HSE06 run on Na2ThSb2 (P-3m1), +2.25% shear strain between [1-100] and [11-20] finished: mean nearest-neighbor separation = 3.087 Å, minimum first-shell distance around Na = 3.058 Å, largest Na–ligand distance in the first coordination shell = 3.387 Å
r²SCAN run on InHf2N (R-3m), +2% strain along [11-20], no Poisson relaxation finished: mean nearest-neighbor separation = 2.448 Å, minimum first-shell distance around N = 2.232 Å, largest N–ligand distance in the first coordination shell = 2.259 Å
HSE06+D3 run on RhTeCl (C2/m), [001]–[010] shear strain: +1.2% finished: mean nearest-neighbor separation = 2.518 Å, minimum first-shell distance around Cl = 2.502 Å, largest Cl–ligand distance in the first coordination shell = 2.527 Å
r²SCAN run on ordered Mg0.5Hg0.5PbAs2 (I-4), constrained to the MgHgSn2As4 lattice finished: mean nearest-neighbor separation = 2.598 Å, average nearest-neighbor distance at the 4-coordinate Pb site = 2.676 Å
PBEsol run on AlOs8 (I4/mmm), constrained to the Fe8Al lattice finished: mean nearest-neighbor separation = 2.380 Å, mean radius of the first coordination shell around the osmium site = 2.535 Å
r2SCAN+D3(BJ) run on C6H10Cl4N4Ni (P-1), constrained to the C6H10Cl4N4Pt lattice finished: mean nearest-neighbor separation = 1.272 Å, average nearest-neighbor distance at the 4-coordinate Ni site = 2.191 Å
HSE06 run on CoBaAgH6 (F-43m), constrained to the NaBaCoH6 lattice finished: mean nearest-neighbor separation = 1.804 Å, average nearest-neighbor distance at the 12-coordinate Ag site = 2.695 Å
r²SCAN run on LuY3C3 (Cc), constrained to the LuSc3C3 lattice finished: mean nearest-neighbor separation = 2.319 Å, average nearest-neighbor distance at the 3-coordinate Y site = 2.356 Å
r²SCAN run on Sr5LaN4 (C2/m), +1% biaxial strain in the (100) plane, other dimensions held finished: mean nearest-neighbor separation = 2.571 Å, minimum first-shell distance around Sr = 2.521 Å, largest Sr–ligand distance in the first coordination shell = 2.801 Å
HSE06 run on ordered Cu2ZnSi0.5Ge0.5Se3Te (Pm), [010]–[100] shear strain: +3.6% finished: mean nearest-neighbor separation = 2.409 Å, minimum first-shell distance around Te = 2.515 Å, largest Te–ligand distance in the first coordination shell = 2.655 Å
r2SCAN+rVV10 run on As2Ge3S3Te3 (R3m), constrained to the Sc2Ge3S3Te3 lattice finished: mean nearest-neighbor separation = 2.651 Å, mean radius of the first coordination shell around the arsenic site = 2.777 Å
r²SCAN run on Ga5CoU (P4/mmm), under biaxial strain of +1.5% in the (001) plane, other dimensions fixed finished: mean nearest-neighbor separation = 2.618 Å, minimum first-shell distance around Co = 2.486 Å, largest Co–ligand distance in the first coordination shell = 2.486 Å